Calculated properties

Calculations on P-6m2 MoP(10-11) on Cmcm SnSe(010) with r2SCAN+rVV10 yield a shortest distance across of 2.65 Å and an interface dipole of 0.560 eV.
Calculations on MoP(10-10) grown on hexagonal GaN(10-10) with r2SCAN+rVV10 (remark: this method failed a lab check: work of separation) yield a work of separation of 1.74 J/m².
Calculations on an Al₃Lu/a-Al₂O₃ stack with r2SCAN (remark: a learned potential made the glass; this method failed a lab check: effective work function on HfO₂) yield an effective work function of 3.59 eV.
Calculations on PtTeSe on PdSe2 with HSE06 with r2SCAN's spin-orbit shift yield a calculated lower sheet's gap of 2.25 eV and a calculated upper sheet's gap of 1.13 eV.
With r2SCAN, we obtain for an AuHf/a-HfO₂ stack (remark: a learned potential made the glass; this method failed a lab check: effective work function on HfO₂) an effective work function of 3.59 eV.
With HSE06 + spin-orbit coupling, we obtain for AlAs₁₋ₓPₓ (x = 0.125)/Ge₁₋ₓSnₓ (x = 0.0625) (substrate: Ge(110)) (remark: this method failed a lab check: barrier for electrons) an electron barrier from the first layer into the second of -0.0494 eV.
Calculations on an amorphous SiO₂/HfO₂ stack with an oxide layer whose cations are 75% vanadium and 25% dysprosium with r2SCAN (remark: a learned potential made the glass) yield a threshold shift of -0.246 V, an added thickness of 3.38 Å and an energy per cation from its crystalline oxide of -0.294 eV.
With HSE06 with r2SCAN's spin-orbit shift, we obtain for the Bi₂Te₃/PtSTe vdW heterojunction (remark: unreliable, as it has next to no gap) a calculated lower sheet's gap of 1.23 eV.
With r2SCAN+rVV10 with HSE06 band edges, we obtain for a film of LaPd₃(111) on B₆P(0001) (remark: this method failed a lab check: a barrier's change between two metals on one substrate) an electron barrier of 0.839 eV and a hole barrier of 2.36 eV.
With r2SCAN+rVV10 with HSE06 band edges, we obtain for Sb₂AsS₂(20-1) on a BaMg₂As₂(0001) substrate a valence offset (film less substrate) of 0.149 eV and a conduction offset (film less substrate) of -0.818 eV.
With r2SCAN, we obtain for a Rh₂Si/Ge(110) Schottky junction an interface energy of 0.628 J/m².
Calculations on I-42d ZnGeP2(100) on Pcca BiGaO3(001) with r2SCAN+rVV10 yield a work of separation of 0.925 J/m², a shortest distance across of 1.60 Å and an interface dipole of -0.00379 eV.
With r2SCAN+rVV10, we obtain for hexagonal C(0001) grown on BaS(100) a shortest distance across of 3.53 Å and an interface dipole of 0.110 eV.
With r2SCAN+rVV10, we obtain for LiNbO₂(0001) grown on KI(100) a work of separation of 0.570 J/m², a shortest distance across of 2.58 Å and an interface dipole of -1.57 eV.
With r2SCAN+rVV10, we obtain for ScRh₃(100) grown on cubic CdSe(100) (remark: this method failed a lab check: work of separation) a work of separation of 2.53 J/m².
With r2SCAN+rVV10, we obtain for Cu₃Ge(100) grown on YFeO₃(110) a shortest distance across of 1.88 Å and an interface dipole of 0.465 eV.
With r2SCAN+rVV10 with HSE06 band edges, we obtain for Ca₄As₂O(001) on a GaP(110) substrate a valence offset (film less substrate) of 0.186 eV and a conduction offset (film less substrate) of -0.167 eV.
Calculations on the monolayer WSSe (S side down)/Y(10-10) interface with r2SCAN+rVV10 (remark: the sheet didn't stay whole) yield a unrelaxed work of separation of 2.38 J/m², a spacing of 1.93 Å, a work function of the contact of 3.49 eV and a change of vacuum level on adding the sheet of 0.770 eV.
With r2SCAN+rVV10, we obtain for Ta(110) grown on P₂O₅(100) (remark: this method failed a lab check: work of separation) a work of separation of 0.312 J/m².
Calculations on Hf(0001) grown on CaMg₂Bi₂(0001) with r2SCAN+rVV10 yield a shortest distance across of 2.89 Å and an interface dipole of 1.49 eV.
With r2SCAN+rVV10, we obtain for P6/mmm SrAg5(0001) on P63/mmc GaSe(0001) a shortest distance across of 2.81 Å and an interface dipole of -0.250 eV.
Calculations on IrO₂(101) grown on AlInAs₂(100) [zincblende (110)] with r2SCAN+rVV10 yield a shortest distance across of 1.77 Å and an interface dipole of 0.434 eV.
Calculations on In2Se3-oct on WSi2N4 with r2SCAN+rVV10 yield a binding energy of 16.8 meV/Å², a spacing of 3.39 Å and an interface dipole of 0.496 eV.
With r2SCAN+rVV10 with HSE06 band edges, we obtain for a film of CoSi(100) on AgGaSe₂(101) (remark: this method failed a lab check: a barrier's change between two metals on one substrate) an electron barrier of 0.427 eV and a hole barrier of 0.962 eV.